Calculated properties

Within r2SCAN meta-GGA, tetragonal AgLa3 (P4/mmm, no. 123) is found to have a plasma energy ħω_p of 4.27 eV, a √⟨v_F²⟩ of 4.11 ×10⁵ m/s, a λ × ρ0 of 11.8 ×10⁻¹⁶ Ω m², an ωp,min of 4.12 eV, a Drude plasma energy (maximum over directions) of 4.35 eV and a ρλ product along the best axis of 11.3 ×10⁻¹⁶ Ω m².

Mn4AuGeN2 (P-6m2) was studied in r2SCAN meta-GGA, where its mean Bader effective charge QB of Mn equals 1.13 e, its mean Bader effective charge QB of Au equals -0.72 e, its mean Bader effective charge QB of Ge equals -0.56 e and its mean Bader effective charge QB of N equals -1.61 e.

RbSnAs (P3m1) was studied in r²SCAN+rVV10 shifted to the HSE06 gap, where its refractive index perpendicular to the c axis at 589 nm equals 3.87 and its nc(589 nm) equals 2.80.

Within r2SCAN meta-GGA, Nb3MnRu4 (Pmmm) is found to have a Nb 4d orbital occupancy per atom of 4.0, a band center ε_4d − EF of occupied Nb states of -3.60 eV, a Mn 3d orbital occupancy per atom of 5.5, a band center ε_3d − EF of occupied Mn states of -3.11 eV, a Ru 4d orbital occupancy per atom of 7.3 and a band center ε_4d − EF of occupied Ru states of -3.32 eV.

trigonal GaSrTeO6 (P-31c, no. 163) was studied in r2SCAN meta-GGA, where its mean Bader effective charge QB of Sr equals 1.71 e, its mean Bader effective charge QB of Ga equals 2.01 e, its mean Bader effective charge QB of Te equals 3.45 e and its mean Bader effective charge QB of O equals -1.20 e.

cubic Cr3Mo (Fm-3m, no. 225) was studied in r2SCAN meta-GGA, where its avg. Bader vol. (Mo) equals 17.3 Å3 and its avg. Bader vol. (Cr) equals 12.2 Å3.

Within r2SCAN meta-GGA, trigonal AlBeKH6 (P312, no. 149) is found to have an enthalpy of formation of -0.15 eV/atom.

Within r2SCAN meta-GGA, tetragonal KRb2AsO4 (I-42m, no. 121) is found to have an EFG Vzz (Rb) of 13.5 ×10²¹ V/m², a Rb-site field-gradient asymmetry parameter of 0.00, an abs(CQ) for Rb of 43.6 MHz, a highest Rb NQR frequency of 21.8 MHz, an EFG Vzz (K) of -4.87 ×10²¹ V/m² and a K-site field-gradient asymmetry parameter of 0.00.

Within r2SCAN meta-GGA, orthorhombic Sn4NiY2 (Amm2, no. 38) is found to have an imaginary part of the interband dielectric function at 3 eV of 16 and an imaginary part of the interband dielectric function at 5 eV of 9.1.

hexagonal Ga3Au2RhMg3 (P-62m, no. 189) was studied in r2SCAN meta-GGA, where its DOS(EF) (with SOC) equals 0.35 per eV per atom.

Within r²SCAN+U shifted to the HSE06 gap, hexagonal Ni4CdCs5F15 (P63/mmc, no. 194) is found to have a refractive index perpendicular to the c axis at 589 nm of 1.57 and a nc(589 nm) of 1.58.

Within r2SCAN meta-GGA, tetragonal Ga6PtBa (P4/mmm, no. 123) is found to have an unscreened plasma energy of the conduction electrons of 4.92 eV, a smallest principal value of unscreened ħω_p of 3.14 eV, a lowest plasmon energy of 12.81 eV, a localised surface plasmon Q factor (−ε1/ε2) for 633 nm light of 0.25, a solar absorptance of an opaque sample of 38 % and a light transmittance τv of a 10 nm layer of 27 %.

Within r2SCAN meta-GGA, orthorhombic Ru2Si (Pnma, no. 62) is found to have a modulus of rigidity of 110 GPa, a Young's modulus E of 291 GPa, a Poisson's ratio of 0.33, a density of 9.81 g/cm³, a bulk modulus of 279 GPa and an A^U of 0.28. As measured, Ru2Si (Pnma) has a density of 9.749 g/cm³ (X-ray).

Within r2SCAN meta-GGA, tetragonal Ga2Pd4MnCr (P4/mmm, no. 123) is found to have a ρλ along the worst axis of 17.4 ×10⁻¹⁶ Ω m² and a current spin polarization of 54 %.

Within r²SCAN+rVV10, tetragonal Th5GaSe4 (I4/m, no. 87) is found to have an imaginary part of the interband dielectric function at 0.5 eV of 84, an imaginary part of the interband dielectric function at 0.75 eV of 47, an imaginary part of the interband dielectric function at 1 eV of 22, an imaginary part of the interband dielectric function at 1.25 eV of 14, an imaginary part of the interband dielectric function at 1.5 eV of 12 and an imaginary part of the interband dielectric function at 2 eV of 8.6.

Within r2SCAN meta-GGA, orthorhombic V4HfB2 (Cmmm, no. 65) is found to have an EFG Vzz (Hf) of -9.33 ×10²¹ V/m², a Hf-site field-gradient asymmetry parameter of 0.04, an abs(CQ) for Hf of 760 MHz, a highest Hf NQR frequency of 163 MHz, an EFG Vzz (B) of -0.54 ×10²¹ V/m² and a B-site field-gradient asymmetry parameter of 0.04.

triclinic C23H32N4 (P1, no. 1) was studied in r²SCAN+rVV10, where its modulus of rigidity equals 5.3 GPa, its Young's modulus E equals 13.6 GPa, its Poisson's ratio equals 0.29, its density equals 1.23 g/cm³, its bulk modulus equals 9.5 GPa and its A^U equals 2.6.

Within r2SCAN meta-GGA, monoclinic Pt3RhMo (Cm, no. 8) is found to have a PDOS(EF) of molybdenum 4d orbitals per eV per atom of Mo of 0.89, a PDOS(EF) of rhodium 4d orbitals per eV per atom of Rh of 0.91 and a PDOS(EF) of platinum 5d orbitals per eV per atom of Pt of 0.55.

Within r2SCAN meta-GGA, tetragonal NbTa2O6 (P42/mnm, no. 136) is found to have a mean Bader effective charge QB of Ta of 2.81 e, a mean Bader effective charge QB of Nb of 2.07 e and a mean Bader effective charge QB of O of -1.28 e.

orthorhombic V3Nb3Sb2 (Pmm2, no. 25) was studied in r2SCAN meta-GGA, where its incompressibility equals 179 GPa.

monoclinic IrCoV2Ge2 (Pm, no. 6) was studied in r2SCAN meta-GGA, where its elastic stiffness constant C44 equals 80.1 GPa, its elastic stiffness constant C55 equals 79.3 GPa, its elastic stiffness constant C66 equals 84.3 GPa, its elastic stiffness constant C15 equals -11.7 GPa, its elastic stiffness constant C25 equals 15.7 GPa and its elastic stiffness constant C35 equals 2.7 GPa.

hexagonal Zn6Pt3La2 (P-62m, no. 189) was studied in r2SCAN meta-GGA, where its enthalpy of formation equals -0.70 eV/atom.

Within r²SCAN+rVV10, monoclinic CsDy(C2O4)(SO4)·H2O (P21/c, no. 14) is found to have an electron mass parallel to the b-axis of 15 m_e, an electron effective mass in a direction tilted 2 degrees from the c axis of 20 m_e and an electron effective mass at 2° from the normal to the bc plane of 36 m_e.

Within r²SCAN+rVV10, triclinic C11H9N5S (P-1, no. 2) is found to have an elastic stiffness constant C11 of 18.2 GPa, an elastic stiffness constant C12 of 4.4 GPa, an elastic stiffness constant C13 of 3.7 GPa, an elastic stiffness constant C22 of 26.5 GPa, an elastic stiffness constant C23 of 25.7 GPa and an elastic stiffness constant C33 of 59.5 GPa.